Crystal & Symmetry & Functional & Remark & Result \\
\hline
Cr₂PtAu₅ & I4/mmm, No. 139 & r2SCAN+rVV10 & - & theoretical bandgap 0.0 eV \\
Zn₂Si & Immm, No. 71 & PET-OMat-S (machine-learned potential) & without LO-TO splitting & highest Γ-point phonon frequency 153 cm⁻¹ \\